Co6Ag2FeNi (Amm2) | PBEsol | density of states within about 0.2 eV of the Fermi energy: 0.897 states/eV per atom | degree of spin polarisation around EF: -64.21 % | maximum site-projected spin moment: 2.728 μ_B
Ba2NiAg3Si2 (P3m1) | HSE06 | density of states within about 0.2 eV of the Fermi energy: 0.318 states/eV per atom